When GeH3-H oxidation at the Ge-H bond (oxidant: H2O2, solvent: water) (3 extra explicit waters, c(etchant) = 1 mol/L, oxidation in one step) is calculated with B3LYP-D4/C-PCM (remark: this method missed its lab check; B3LYP-D4 and ωB97M-V disagree, so the saddle may be misplaced; ωB97M-V's barriers for Ge and SiGe are far above those from measured etch rates), the Gibbs free energy increase at 25 °C between the two points that define the ωB97M-V barrier is 120.4 kJ mol⁻¹. We ran B3LYP-D4/C-PCM on the aqueous cleavage of the Sn-O bond of Sn(CH3)(OH)2-OSn(OH)2CH3 (a cluster model of a tin-oxo resist) by HBr (3 further explicit waters, etchant at 1 mol/L, its parts already together, a path on which the metal first binds the new group) (remark: this method missed its lab check; rough, as its top isn't a saddle; the metal has fewer neighbors than in many solids, so may react far more easily than its film; the metal may hold too few waters; ωB97M-V's barriers on metals are below measured ones; forms with a further bridge, which can be much lower, were left out) and found that its Gibbs free energy increase at 25 °C between the two points that define the ωB97M-V barrier is 41.0 kJ mol⁻¹. We ran B3LYP-D4/C-PCM on the aqueous cleavage of the Si-F bond of SiH2(SiH3)-F (a cluster model of silicon after a halogen's etch) by water (helped by HF) (3 further explicit waters, etchant at 1 mol/L, associative path) (remark: this method missed its lab check) and found that its Gibbs free energy increase at 25 °C between the two points that define the ωB97M-V barrier is 68.7 kJ mol⁻¹. When the Si–H bond-breaking reaction between the F⁻ anion and Si(OH)F2-H with water as solvent (associative attack at 1 molar etchant, with 3 more water molecules included explicitly) is calculated with B3LYP-D4/C-PCM (remark: this method missed its lab check), the Gibbs free energy increase at 25 °C between the two points that define the ωB97M-V barrier is 101.7 kJ mol⁻¹. When the aqueous cleavage of the Si-C bond of SiF3-CH3 (a cluster model of a low-k organosilicate) by HF (no further explicit waters, etchant at 1 mol/L, direct path with no adduct) is calculated with B3LYP-D4/C-PCM (remark: this method missed its lab check), the Gibbs free energy increase at 25 °C between the two points that define the ωB97M-V barrier is 182.8 kJ mol⁻¹. When the aqueous cleavage of the Si-O bond of Si(CH3)3-OSiH3 (a cluster model of a low-k organosilicate) by H2O2 (keeping its O-O bond) (3 further explicit waters, etchant at 1 mol/L, associative path) is calculated with B3LYP-D4/C-PCM (remark: this method missed its lab check), the Gibbs free energy increase at 25 °C between the two points that define the ωB97M-V barrier is 145.4 kJ mol⁻¹. We ran B3LYP-D4/C-PCM on the aqueous oxidation of the Si-Si bond of SiH2(OH)-SiH(SiH3)2 (a cluster model of silicon) by peracetic acid (3 further explicit waters, etchant at 1 mol/L, multistep oxidation) (remark: this method missed its lab check) and found that its Gibbs free energy increase at 25 °C between the two points that define the ωB97M-V barrier is 72.7 kJ mol⁻¹. When the aqueous reaction Si(OH)3-NHSiH3 + F⁻ + NH4⁺ (Si–N cleavage, silicon nitride cluster model) (3 additional explicit water molecules, 1 M preassociated etchant, associative pathway) is calculated with B3LYP-D4/C-PCM (remark: this method missed its lab check; ωB97M-V's Si-N barriers are far below those from measured etch rates), the Gibbs free energy increase at 25 °C between the two points that define the ωB97M-V barrier is 53.4 kJ mol⁻¹. When the wet-etch step in which aqueous NH2OH, reacting through its O, breaks the Si-O bond of Si(OH)F2-OSiH3 (cluster model for SiO2) (associative attack at 1 molar etchant, with 3 more water molecules included explicitly) is calculated with B3LYP-D4/C-PCM (remark: this method missed its lab check), the Gibbs free energy increase at 25 °C between the two points that define the ωB97M-V barrier is 69.5 kJ mol⁻¹. We ran B3LYP-D4/C-PCM on the aqueous cleavage of the Ga-As bond of Ga(OH)2(H2O)-AsH2 (a cluster model of GaAs) by H3PO4 (6 further explicit waters, etchant at 1 mol/L, a path on which the metal first binds the new group) (remark: this method missed its lab check; the metal has fewer neighbors than in many solids, so may react far more easily than its film; the metal may hold too few waters; ωB97M-V's barriers on metals are below measured ones) and found that its Gibbs free energy increase at 25 °C between the two points that define the ωB97M-V barrier is 75.3 kJ mol⁻¹. We ran B3LYP-D4/C-PCM on the aqueous cleavage of the Ga-As bond of GaCl2(H2O)-AsH2 (a cluster model of GaAs) by water (3 further explicit waters, in pure water, hydrolysis) (remark: this method missed its lab check; the metal has fewer neighbors than in many solids, so may react far more easily than its film; the metal may hold too few waters; ωB97M-V's barriers on metals are below measured ones) and found that its Gibbs free energy increase at 25 °C between the two points that define the ωB97M-V barrier is 58.6 kJ mol⁻¹. We ran B3LYP-D4/C-PCM on the cleavage of the Si–N bond of the silicon nitride cluster model Si(OH)2F-NHSiH3 by HF in aqueous solution (associative attack at 1 molar etchant, with 3 more water molecules included explicitly) (remark: this method missed its lab check; ωB97M-V's Si-N barriers are far below those from measured etch rates) and found that its Gibbs free energy increase at 25 °C between the two points that define the ωB97M-V barrier is 45.1 kJ mol⁻¹. We ran B3LYP-D4/C-PCM on the cleavage of the Si–O bond by HF in water for the Si(OH)3-OSi(OH)F2 cluster model of SiO2 (associative attack at 1 molar etchant, with 3 more water molecules included explicitly) (remark: this method missed its lab check) and found that its Gibbs free energy increase at 25 °C between the two points that define the ωB97M-V barrier is 36.4 kJ mol⁻¹. When Si-Si bond cleavage in Si(OH)F2-SiH3 (a cluster model of silicon) by HF in aqueous solution (associative attack at 1 molar etchant, with 3 more water molecules included explicitly) is calculated with B3LYP-D4/C-PCM (remark: this method missed its lab check), the Gibbs free energy increase at 25 °C between the two points that define the ωB97M-V barrier is 121.3 kJ mol⁻¹. When the aqueous cleavage of the Ge-Cl bond of Ge(OH)3-Cl by HF with H3O⁺ (3 further explicit waters, etchant at 1 mol/L, its parts already together, associative path) is calculated with B3LYP-D4/C-PCM (remark: this method missed its lab check), the Gibbs free energy increase at 25 °C between the two points that define the ωB97M-V barrier is 43.3 kJ mol⁻¹. We ran B3LYP-D4/C-PCM on the aqueous cleavage of the Si-O bond of Si(CH3)3-OCH2CH3 by water (3 further explicit waters, in pure water, direct path with no adduct) (remark: this method missed its lab check) and found that its Gibbs free energy increase at 25 °C between the two points that define the ωB97M-V barrier is 148.3 kJ mol⁻¹.